First-principles data

1. otherwise H-saturated Si(111), reaction GeH4(g) → GeH3* + H* (dissociative adsorption) at two neighbouring top atoms (bare Si and bare Si), surface supercell of 1.15 nm²: rev-vdW-DF2//r²SCAN+rVV10 (remark: not checked against measurements) pre-reaction adsorption energy, negative when bound -0.41 eV, reaction energy ΔE, separated reactants → product -2.64 eV
2. α-cristobalite SiO₂(101) terminated by 4.9 non-geminal single silanol groups per nm², reaction O-WF5* + GeH4 → O-WHF4* + GeH3F (ligand swap with a co-reactant; following O-H* + WF6 → O-WF5* + HF; the grafted W is bonded to one O of the surface), surface supercell of 1.63 nm²: rev-vdW-DF2//r²SCAN+rVV10 (remark: not checked against measurements) pre-reaction adsorption energy, negative when bound -0.23 eV, reaction energy with both reactants and products at infinite separation 1.26 eV, reaction energy at the most stable site found, from separated reactants to separated products 1.23 eV, reaction energy excluding product desorption (separated reactants to adsorbed products) 0.66 eV, product desorption energy 0.60 eV